r2SCANh predicts that Ga2Al4O9 [C2/m] has a static dielectric constant of 9. Boltzmann equation in r2SCAN gives Bi₂CaO₆ [P-31m] an off-diagonal share of the lattice thermal conductivity at 300 K from r2SCAN Boltzmann transport of 3.05 %, a ratio of κ_L in the most conductive direction to that in the least conductive at 300 K (Boltzmann transport, r²SCAN) of 2.20, a smallest principal value of the lattice thermal conductivity tensor at 300 K from the Boltzmann transport equation with r²SCAN of 3.73 W m-1 K-1, a r2SCAN Boltzmann-equation mean phonon linewidth relative to frequency at 300 K of 1.51 %, a BTE-calculated mean phonon thermal conductivity κ_ph at 300 K using the r²SCAN functional of 6.72 W m-1 K-1 and a r2SCAN orientationally averaged lattice thermal conductivity κ_lat for 20 nm grains at 300 K of 2.78 W m-1 K-1.